Li$_3$Hg$_2$In$_3$Se$_6$S$_2$ (P1) by HSE06 hybrid DFT -> B$_0$ 39 GPa
Ti4N3 (I4/mmm) by PET-OMAD-S (machine-learned potential) -> B$_0$ 215 GPa
BaHAt (P4/nmm) by DFT (PBEsol) -> B$_0$ 27 GPa
lithium aluminum disulfide (I$\bar{4}$2d) by DFT (PBEsol) -> B$_0$ 48 GPa
cesium lead bromide (Cmcm) by r2SCAN meta-GGA -> B$_0$ 17 GPa; vs expt.: CsPbBr3 (Pnma): bulk modulus 15.5 GPa
half-Heusler ZrNiGe by MACE-MPA-0+D3(BJ) (machine-learned potential) -> B$_0$ 163 GPa
La4O (Pm-3m) by HSE06 hybrid DFT -> B$_0$ 46 GPa
CaLaSe$_2$ (I4$_1$/amd) by PET-OMAD-S (machine-learned potential) -> B$_0$ 57 GPa
Hf$_2$TaAu (P4/mmm) by PET-MAD-S 1.6 (machine-learned potential) (remark: doubtful: it relaxed to a cell whose proportions differ from the given one's by over 8%) -> B$_0$ 134 GPa
SrGeN$_2$ (I$\bar{4}$2d) by PET-OMat-S (machine-learned potential) -> B$_0$ 103 GPa
Ni5PtAl2 (I4/mmm) by DFT (PBEsol) -> B$_0$ 210 GPa
La$_2$AgP$_2$O (C2/m) by MACE-MPA-0 (machine-learned potential) -> B$_0$ 76 GPa